Calculated properties

Task: estimate the HSE result for Cd<sub>2</sub>SiO<sub>4</sub> [R-3].
Answer: theoretical band-gap energy 3.4 eV

Task: estimate the HSE result for Al<sub>48</sub>SnGe<sub>11</sub>O<sub>96</sub> [C2/m].
Answer: theoretical band-gap energy 5.9 eV

Task: estimate the r²SCAN result for Sr<sub>9</sub>Ca<sub>17</sub>PbO<sub>27</sub> [R3m].
Answer: theoretical band-gap energy 3.0 eV

Q: What does r²SCAN give for BaHCl [P4/nmm]?
A: The theoretical band-gap energy is 3.8 eV.

Q: What does r²SCAN give for CaIr<sub>2</sub>B<sub>2</sub> [Fddd]?
A: The theoretical band-gap energy is 0.0 eV.

Task: estimate the HSE result for Al<sub>7</sub>Si<sub>16</sub>AsO<sub>48</sub> [P1].
Answer: theoretical band-gap energy 5.0 eV

Q: What does HSE give for Cd<sub>3</sub>BeSe<sub>4</sub> [I-42m]?
A: The theoretical band-gap energy is 2.0 eV.

Task: estimate the r²SCAN result for Ce<sub>5</sub>Si<sub>3</sub> [I4/mcm].
Answer: theoretical band-gap energy 0.0 eV
Measurements on it find a band gap of 0 eV (Cr5B3 type, a metal, no gap).

Task: estimate the r2SCANh result for Bi<sub>7</sub>Cd<sub>16</sub>GaSb<sub>8</sub>O<sub>48</sub> [R3].
Answer: theoretical band-gap energy 3.1 eV

Q: What does HSE give for rocksalt BaTe [Fm-3m]?
A: The theoretical band-gap energy is 2.4 eV.

Task: estimate the r2SCAN+rVV10 result for LaCu<sub>2</sub>Sb<sub>2</sub> [Cmcm].
Answer: theoretical band-gap energy 0.0 eV

Task: estimate the r²SCAN result for CaNi<sub>2</sub>Si<sub>2</sub> [I4/mmm].
Answer: theoretical band-gap energy 0.0 eV

Q: What does HSE give for InV<sub>3</sub>O<sub>9</sub> [P2<sub>1</sub>/m]?
A: The theoretical band-gap energy is 2.0 eV.

Q: What does r2SCAN+rVV10 give for Ca<sub>3</sub>Au<sub>2</sub>Bi<sub>2</sub> [Immm]?
A: The theoretical band-gap energy is 0.0 eV.

Task: estimate the HSE result for Sr<sub>6</sub>LaCr(BO<sub>3</sub>)<sub>6</sub> [R-3].
Answer: theoretical band-gap energy 5.3 eV

Task: estimate the an optimally tuned hybrid with spin-orbit coupling result for Cu2MgSnS4 [I-42m].
Answer: theoretical band-gap energy 1.6 eV
Measurements on it find a band gap of 1.6 eV.

Task: estimate the HSE result for ordered MgSe<sub>0.2</sub>S<sub>0.8</sub> [I4/mmm].
Answer: theoretical band-gap energy 3.5 eV

Task: estimate the HSE result for BaGa<sub>2</sub>B<sub>2</sub>O<sub>7</sub> [Cmcm].
Answer: theoretical band-gap energy 6.0 eV

Task: estimate the HSE result for Cu2MgSiTe3Se [Cm].
Answer: theoretical band-gap energy 1.6 eV

Q: What does HSE give for CaHg<sub>3</sub>Se<sub>4</sub> [P-43m]?
A: The theoretical band-gap energy is 0.9 eV.

Task: estimate the r2SCANh result for Cd<sub>12</sub>Zn<sub>4</sub>SeS<sub>15</sub> [R3m].
Answer: theoretical band-gap energy 2.3 eV

Q: What does r²SCAN give for Cu<sub>2</sub>CdSiSe<sub>4</sub> [I-42m]?
A: The theoretical band-gap energy is 0.8 eV.

Q: What does r²SCAN give for Ti<sub>2</sub>Rh<sub>5</sub>Sn [Pbam]?
A: The theoretical band-gap energy is 0.0 eV.

Q: What does GW (G0W0 from r2SCAN) give for Ca<sub>4</sub>SiN<sub>4</sub> [P2<sub>1</sub>/c]?
A: The theoretical band-gap energy is 2.8 eV.